* amorphous SiO2 with 4.1 × 10¹⁴ F atoms/cm², etch step (*O)2SiF2 + FNO(g) → (*O)SiF3 + *ONO (FNO breaking the Si-O back bond; once the site has reacted with 1 HF), cleavage of the 1.60 Å bond of the Si initially coordinated by F at 1.56 and 1.57 Å and O at 1.60 and 1.60 Å, cell area 1.45 nm²: RPBE//r2SCAN+rVV10 (remark: r2SCAN+rVV10 missed its lab check on barriers; a lower path may exist; one patch of a glass that a learned potential made; one site of one small amorphous model; the surface is metastable, as it has a lower form) activation barrier (from the adsorbed state) 0.61 eV, transition-state energy (relative to the separated reactants) 0.81 eV, reverse barrier 0.15 eV, overall barrier (largest rise from any state to a later one) 0.81 eV
* hydroxylated w-ZnO(0001) with a bridging OH coverage of 5.6 nm⁻², F atom (bonded to Si; one of 4 alike) of intact adsorbed SiF4, surface coverage 0.92 nm⁻²: PBEsol ΔSCF on r2SCAN+rVV10 geometries (remark: its lab check passed, but had no case like this; the slab has an unscreened polarization field; the slab's own field lowers the top's lines by roughly 0.2 eV against the substrate's; a bond of the surface opens) core-level F 1s binding energy (from the vacuum level of the adsorbate-free surface, calibrated to one measured line) 689.92 eV
* H-terminated Si0.5Ge0.5(100)-(2×1) with one H per dimer atom, etch step (*Ge)(*Si)(*SiH)GeH + Cl2(g) → (*Ge)(*SiH)GeHCl + *SiCl (Cl2 breaking the Ge-Si back bond), reacting Ge with initial Ge–H 1.54 Å, Ge–Si 2.40 and 2.46 Å and Ge–Ge 2.44 Å, 2.40 Å bond cleaved, 1.22 nm² supercell: r2SCAN+rVV10 (remark: not checked against measurements; one random arrangement of the alloy) reaction energy (from the separated reactants to the product) -1.96 eV
* fluorinated m-HfO2(-111), F areal density 18.3 × 10¹⁴ cm⁻², ligand transfer F* + SiBr4 → Br* + SiFBr3, which hands Br to a top Hf atom (originally bonded to 5 F and 3 O), 1.31 nm^2 surface supercell: transition-state theory on RPBE//r2SCAN+rVV10 (remark: r2SCAN+rVV10 missed its lab check on barriers; a higher saddle may lie on the way; a lower path may exist; the starting site has a lower form; the surface is metastable, as it has a lower form) log10 of the rate of crossing the barrier in s⁻¹ (from the gas at 1 Torr, per free site, 150 °C) -28.7, log10 of the rate of crossing the barrier in s⁻¹ (from the gas at 1 Torr, per free site, 250 °C) -23.1, log10 of the rate of crossing the barrier in s⁻¹ (from the gas at 1 Torr, per free site, 350 °C) -19.3
* hydrogen transfer to the surface (SiH2Cl2* → SiHCl2* + H*) on Si-terminated TaSi2(10-12) with an initial Si adatom density of 11.8 nm⁻², cell cross-section 1.53 nm^2: harmonic transition-state theory on RPBE//rev-vdW-DF2 (remark: the reactant is unbound in this method, so this means little) log10 of the forward rate constant in s⁻¹ (200 °C) 4.0, log10 of the forward rate constant in s⁻¹ (300 °C) 5.4, log10 of the forward rate constant in s⁻¹ (400 °C) 6.5
* bare bixbyite Y2O3(111), surface O atom (bonded to H and 3 Y; 0.2 Å above the adsorbate-free surface's top heavy atom) beside reacted hexafluoroacetylacetone (enol) (split into C5HF6O2 (on Y) and H (on O)), coverage 0.52 per nm²: r2SCAN ΔSCF on r2SCAN+rVV10 geometries (remark: its lab check passed, but had no case like this; other products may be lower) core-level O 1s binding energy (from the vacuum level of the adsorbate-free surface, calibrated to one measured line) 536.54 eV, core-level O 1s binding-energy shift (relative to the substrate's own line) 2.73 eV, initial-state part of the O 1s shift (relative to the substrate's own line) 1.37 eV, final-state (screening) part of the O 1s shift (relative to the substrate's own line) 1.36 eV
* amorphous In-Ga-Zn-O (In:Ga:Zn = 3:1:2), O atom (bonded to 1 In, 2 Ga and 1 Zn; 2.39 Å from the defect) at an O vacancy with one H 2.8 Å away (charge -1; as H on metal; the missing O was bonded to 2 In, 1 Ga and 1 Zn; the metals nearest to the vacant site are In at 1.5 Å, In at 2.1 Å, Zn at 2.2 Å, Ga at 2.2 Å and Ga at 3.4 Å): DFT (r2SCAN) (remark: such values missed their lab check; a learned potential made the glass; metals trap two of the electrons, and in HSE06 such forms are almost never as stable as charge +1; the sign means little, as η is near 1) quadrupole coupling C_Q of ¹⁷O 2.52 MHz, field-gradient asymmetry η 0.94
* monoclinic zirconium dioxide, Nb_Zr-Ga_Zr associate, charge -1, spin 1/2, about C1 symmetry, nucleus: Zr with 7 O at 2.06 to 2.27 Å, 3.43 Å from the atom with the most spin: r2SCAN on HSE06 geometries (remark: hardly checked against measurements for such a metal; the isotropic part is numerically unsure by about 3 MHz; the isotropic part lacks core polarization; in a test radical the isotropic part was over 25% off the all-electron value) isotropic ⁹¹Zr hyperfine coupling a -10.0 MHz
* amorphous oxide of In and Zn in the atomic ratio 5:1, O atom (bonded to 2 In and 1 Zn; 3.63 Å from the defect) at an O vacancy holding one H (charge +1; as H on metal; the missing O was bonded to 3 In; nearest metals In at 2.0 Å, In at 2.3 Å, In at 2.3 Å, Zn at 3.0 Å and In at 3.4 Å): DFT (r2SCAN) (remark: such values missed their lab check; a learned potential made the glass) quadrupole coupling C_Q of ¹⁷O 3.33 MHz, field-gradient asymmetry η 0.43
* amorphous In-Ga oxide (In:Ga = 1:5), Ga atom (bonded to 4 O; 3.71 Å from the defect) at an O vacancy holding two H (charge +2; as one H on metal and a hydroxyl; the missing O was bonded to 1 In and 2 Ga; nearest metals Ga at 1.8 Å, Ga at 1.9 Å, In at 2.3 Å, Ga at 3.1 Å and Ga at 3.3 Å): HSE06 on r2SCAN geometries (remark: such values missed their lab check; a learned potential made the glass) quadrupole coupling C_Q of ⁷¹Ga 32.9 MHz
* AlAs [F-43m], recoiling As atom, bonded to 4 Al, 144-atom cell at 0 K, kicked along [0.75 0.4 1], 54° from pointing at a bonded neighbour, on a line that passes 1.4 Å from the As atom 3.8 Å ahead, one trajectory after a recoil of 17.2 eV: r2SCAN molecular dynamics potential energy over the perfect crystal's (at 674.3 fs) 11.07 eV
* diffusion of the interstitial O along the coincidence interface of NiAl(110) with Ru(0001), 8:15 surface cells in registry, relative rotation 30°, ruthenium strained by -0.2% and -2.2%: RPBE (remark: the same calculation in r2SCAN missed its lab check; an idealized interface) migration barrier (along [001]) 0.59 eV, migration barrier (along [1-10]) 0.48 eV, migration barrier in the easiest direction minus the bulk's 0.39 eV, migration barrier in the easiest direction minus the bulk's, plus the segregation energy -0.24 eV
* a-In2O3, In atom (bonded to 5 O; 3.28 Å from the defect) at two interstitial H from a split H2 (charge 0; as one H on metal and a hydroxyl; the metals nearest to either H are In at 1.7 Å, In at 2.7 Å, In at 2.8 Å, In at 2.9 Å and In at 3.2 Å): DFT (r2SCAN) (remark: not checked against measurements; a learned potential made the glass; includes a lasting rearrangement of the glass; with the core hole its sign may differ) initial-state In 1s binding-energy shift (relative to its element's mean in the defect-free film) -0.05 eV, initial-state In 1s binding-energy shift (relative to the same atom without the defect) -0.17 eV
* amorphous In-Ga-Zn-O (In:Ga:Zn = 2:1:3), O atom (bonded to 2 In and 2 Zn; 3.67 Å from the defect) at interstitial H (charge -1; as H on metal; nearest metals Ga at 1.6 Å, In at 1.9 Å, Zn at 2.7 Å, Zn at 3.0 Å and Ga at 3.2 Å): LAK on r2SCAN geometries (remark: such values missed their lab check; a learned potential made the glass; usually not the lowest form at this charge) quadrupole coupling C_Q of ¹⁷O -1.93 MHz
* gas-phase protolysis Ni(EtCp)2 + CH3OH → Ni(CH3O)(EtCp) + EtCpH, EtCpH: 1-ethylcyclopentadiene: transition-state theory with Eckart tunneling on PBE0-D3(BJ)//ωB97X-D3(BJ) (remark: the same calculation in ωB97M-V missed its lab check on rates) log10 of the rate constant in cm³ molecule⁻¹ s⁻¹ (100 °C, high-pressure limit) -25.9, log10 of the rate constant in cm³ molecule⁻¹ s⁻¹ (200 °C, high-pressure limit) -23.5, log10 of the rate constant in cm³ molecule⁻¹ s⁻¹ (300 °C, high-pressure limit) -22.0, log10 of the rate constant in cm³ molecule⁻¹ s⁻¹ (400 °C, high-pressure limit) -20.9
* hydroxylated Al2O3(0001) of the α phase, with 15.3 bridging OH groups per nm², reaction O-H* + Si(OMe)4 → O-Si(OMe)3* + MeOH (first ligand exchange), slab area 1.37 nm² per cell: r2SCAN+rVV10 change in the cell's outward dipole (after the step, with any gaseous product gone, from the surface before the step) 0.19 e Å
* gallium(III) phosphide, Mo_i, lowest-energy structure on the migration pathway: hybrid DFT (HSE06) (remark: not checked against measurements) isotropic principal value of the elastic dipole (positive if it expands the crystal) (charge 0) 3.3 eV
* reaction Cu(cod)* → Cu* + cod* on Al/Cu-terminated θ-CuAl2(101), cod: 1,5-cyclooctadiene: RPBE//rev-vdW-DF2 (remark: the saddle has no imaginary mode on a rigid slab; an earlier saddle may be higher; the top lies below the separated reactants or products) activation barrier from the adsorbed reactant -0.02 eV
* C2H2* → CHC* + H* step on the (001) face of Al/Cu-terminated η2-CuAl, indexed with b < c < a: rev-vdW-DF2 (remark: this method missed its lab check) activation barrier from the adsorbed reactant 1.56 eV, energy of the transition state relative to the gas-phase reactant -0.50 eV
* gaseous Pd(PF3)3, name: tris(trifluorophosphine)palladium: G0W0@ωB97X-D3(BJ)//ωB97X-D3(BJ) (remark: not checked against measurements) binding energy of occupied level 1 (counted from the highest, with levels of like energy grouped) 9.6 eV, binding energy of occupied level 2 (counted from the highest, with levels of like energy grouped) 9.9 eV, binding energy of occupied level 3 (counted from the highest, with levels of like energy grouped) 10.8 eV, binding energy of occupied level 4 (counted from the highest, with levels of like energy grouped) 13.7 eV, binding energy of occupied level 5 (counted from the highest, with levels of like energy grouped) 14.4 eV, binding energy of occupied level 6 (counted from the highest, with levels of like energy grouped) 16.0 eV
* amorphous In-Ga oxide (In:Ga = 1:2), Ga atom (bonded to 4 O; 2.48 Å from the defect) at interstitial H (charge +1; as a hydroxyl; nearest metals Ga at 2.4 Å, Ga at 2.5 Å, In at 2.6 Å, Ga at 2.9 Å and In at 3.3 Å): HSE06 on r2SCAN geometries (remark: such values missed their lab check; a learned potential made the glass; includes a lasting rearrangement of the glass) quadrupole coupling C_Q of ⁷¹Ga 25.0 MHz
* bare Mo(110), C atom (bonded to 2 H, N and C; one of 2 alike) of intact adsorbed HNEt2, coverage 0.89 per nm²: r2SCAN ΔSCF on r2SCAN+rVV10 geometries (remark: not checked against measurements) core-level C 1s binding-energy shift (relative to C bonded to 2 H, N and C in gaseous HNEt2, after adding the adsorbate-free surface's work function) -0.56 eV, initial-state part of the C 1s shift (relative to C bonded to 2 H, N and C in gaseous HNEt2, after adding the adsorbate-free surface's work function) 1.75 eV, final-state (screening) part of the C 1s shift (relative to C bonded to 2 H, N and C in gaseous HNEt2, after adding the adsorbate-free surface's work function) -2.31 eV
* 2H-MoSe2 (P63/mmc) substitutionally doped with carbon to 6.7×10²⁰ cm⁻³ (2.08% of the selenium sites), non-SOC calculation, bulk layered phase, ordered array of charge-neutral dopants, undoped lattice constants from r2SCAN+rVV10: LAK on r2SCAN+rVV10 geometries (remark: not checked against measurements; other states lie between the host-like edges) calculated gap between the doped cell's filled and empty bands (at the sampled k-points) 0.774 eV
* freestanding HfO2 membrane with (-111) faces and 6 cation layers, derived from the monoclinic P21/c polymorph, 2 Hf of the second cation layer replaced by Gd, with 1 O vacancy, per 44 Å² cell, no adsorbates: PBEsol on r2SCAN+rVV10 geometries (remark: not checked against measurements; includes a move of the O vacancy to the surface) solution energy (taking up bixbyite Gd2O3 and giving off monoclinic HfO2) 0.280 eV per Gd, change on doping in the vacuum-level step (face near the dopants minus far face) -0.32 eV
* amorphous In-Ga-Zn-O (In:Ga:Zn = 3:1:1), In atom (with a share of the trapped electrons; neighbours O at 2.08, 2.14, 2.23 and 2.28 Å; nearest metal In at 2.76 Å; 2.11 Å from the defect) at an O vacancy with one H 3.6 Å away (charge -1; as H on metal; the missing O was bonded to 2 In and 1 Zn; the metals nearest to the vacant site are In at 1.6 Å, In at 2.1 Å, In at 2.2 Å, Zn at 2.6 Å and Zn at 3.1 Å): DFT (r2SCAN) (remark: not checked against measurements; a learned potential made the glass; it may ionize in a larger cell; metals trap two of the electrons, and in HSE06 such forms are almost never as stable as charge +1; without the cell's charged background, about 0.2 eV higher per unit of positive charge; with the core hole its sign may differ) initial-state In 1s binding-energy shift (relative to its element's mean in the defect-free film) 0.22 eV, initial-state In 1s binding-energy shift (relative to the same atom without the defect) 0.11 eV
* reaction Ni(PF3)* → Ni* + PF3* on Ni/Si-terminated NiSi(010) (axes b < a < c): harmonic transition-state theory on rev-vdW-DF2 (remark: this method missed its lab check on barriers; the surface itself rearranges; no saddle, as the path falls straight to the products) log10 of the forward rate constant in s⁻¹ (200 °C) 7.4, log10 of the forward rate constant in s⁻¹ (300 °C) 8.3, log10 of the forward rate constant in s⁻¹ (400 °C) 8.9, log10 of the backward rate constant in s⁻¹ (300 °C, per site at unit coverages) 12.2
* amorphous oxide of Ga and Zn in the atomic ratio 5:1, Ga atom (bonded to 5 O at 1.89 to 2.10 Å), quenched, defect-free, sample ID 7: DFT (r2SCAN) (remark: such values missed their lab check; a learned potential made the glass) quadrupole coupling C_Q of ⁷¹Ga -20.4 MHz, field-gradient asymmetry η 0.35
* partially Br-substituted H–Si(111), one H per top Si atom before 5.2 H→Br exchanges per nm², one impact of a neutral 25 eV Ar atom, normal incidence, aim point 0.1 Å from the highest-lying Si, line–atom distances 0.11 Å (H, 1.5 Å above top) and 0.10 Å (Si, at top), 0 K slab, at the peak of the force on the projectile: r2SCAN molecular dynamics (remark: one trajectory, not a mean) force on the projectile 17.2 eV/Å, distance from the projectile to the nearest H atom 1.27 Å, depth of the projectile (below the host's highest atom, negative above it) -2.23 Å, kinetic energy of the projectile 15.26 eV
* ordered Hf0.5Zr0.5O2 [Pc], N_i, N↑ − N↓ equivalent to 1 μB at q = +4 and 0 μB at q = +3, higher-lying local minimum at q = +4: HSE06 + one-dimensional multiphonon theory (remark: one charge is never the lowest (negative U); the host also self-traps holes; from an extrapolated curve; the repulsion is overstated; such values missed their lab check badly, and real capture can be far faster) direct multiphonon capture cross-section at 300 K (hole capture at charge +3) 3e-22 cm², direct multiphonon capture cross-section at 450 K (hole capture at charge +3) 9.8e-21 cm², direct multiphonon capture coefficient at 300 K (hole capture at charge +3) 2.2e-15 cm³/s, activation energy of the capture cross-section near 300 K (hole capture at charge +3) 0.25 eV
* 4H-silicon carbide [P63mc], Ti_Si-Be_Si associate, 4H polytype, charge -1, spin 1/2, on the hexagonal site of Si and the quasi-cubic site of Si, about C1 symmetry, nucleus: Si with 4 C at 1.86 to 1.90 Å, 1.86 Å from the atom with the most spin, the highest in isotropic coupling's size of 3 such: r2SCAN on HSE06 geometries (remark: the isotropic part lacks core polarization) isotropic ²⁹Si hyperfine coupling a 25.6 MHz, axial ²⁹Si hyperfine coupling b (A∥ = a + 2b) -0.81 MHz
* amorphous oxide of In and Zn in the atomic ratio 1:2, O atom (bonded to 1 In and 3 Zn; 3.46 Å from the defect) at interstitial H (charge +1; as a hydroxyl; nearest metals Zn at 2.4 Å, Zn at 2.5 Å, Zn at 2.5 Å, In at 2.6 Å and Zn at 2.6 Å): HSE06 on r2SCAN geometries (remark: such values missed their lab check; a learned potential made the glass) quadrupole coupling C_Q of ¹⁷O -2.43 MHz
* F-covered (23.0 per nm²) rearranged C54-TiSi2(001), starting from the bare surface, reaction F(g) → F(surface), 1.57 nm^2 surface supercell: RPBE//r2SCAN+rVV10 (remark: not checked against measurements; a rebuilt layer, which a real surface needn't reach; r2SCAN+rVV10's magnetism here may be an artefact) mean reaction energy (from zero up to this coverage) -4.69 eV